DFT results

crystal, symmetry, case, functional, result, measured
α-lead monoxide, -, -, r2SCAN+D3(BJ), density ρ 9.243 g cm⁻³; average nearest-neighbor distance 2.322 Å; unit-cell parameter a 3.992 Å; c 5.033 Å; mean separation ⟨d⟩ between lead and its 4 closest neighbors 2.322 Å, "density = 9.13 g/cm³ (α), a = 3.99 Å (red, tetragonal, X-ray diffraction)"
rhombohedral NbMoS4, "R3m, no. 160", "(2,2) superlattice", r2SCAN+D3(BJ), density ρ 4.745 g cm⁻³; average nearest-neighbor distance 2.436 Å; unit-cell parameter a 3.253 Å; c 72.64 Å; mean separation ⟨d⟩ between molybdenum and its 6 closest neighbors 2.419 Å; mean separation ⟨d⟩ between niobium and its 6 closest neighbors 2.453 Å, -
Ga2BiAs, P-4m2, -, DFT (r2SCAN), density ρ 6.472 g cm⁻³; average nearest-neighbor distance 2.563 Å; unit-cell parameter a 4.245 Å; c 6.029 Å; mean separation ⟨d⟩ between gallium and its 4 closest neighbors 2.606 Å, -
Zr2TeSe, P21/c, 2 + 2 superlattice, DFT (r2SCAN), density ρ 7.093 g cm⁻³; average nearest-neighbor distance 2.778 Å; unit-cell parameter a 7.445 Å; unit cell dimension b 6.761 Å; c 7.237 Å; conventional-cell β 90.05 deg, -